DFT results

With r2SCAN+rVV10, we obtain for a wurtzite ZnO (0001) slab model (space group P63mc, 6 cation layers, no substrate) (2×2 cell (36 Å²), adsorbed ion pairs at 3 per cell, Cl⁻ on the positive face, H⁺ on the negative face) (remark: not checked against measurements; includes the effect of the field from its faces' net charge) a half the slab's total excess 2D stress along the 6.46 Å lattice vector (tensile positive) of 1.98 N/m, a half the slab's total excess 2D stress perpendicular to the 6.46 Å lattice vector (tensile positive) of 1.97 N/m and an absolute excess shear stress per surface along the 6.46 Å lattice vector of 0.00 N/m.